First-principles data

[r2SCAN on r2SCAN+rVV10 geometries] clean Si-Co-Si trilayer-terminated CoSi2(111), Cl atom (bonded to W) of intact adsorbed WOCl4, coverage 0.91 per nm² (remark: partly dissociated, with a bond stretched by over 18%; at best metastable, as a reacted form is lower; a charge-transfer final state, so the main line may lie higher): atoms-in-molecules (AIM) charge on Cl with the core vacancy present and its charge counted = 0.03 e, adsorbate's uptake of Bader electrons in response to core ionisation (overstates the charge transfer) = 0.84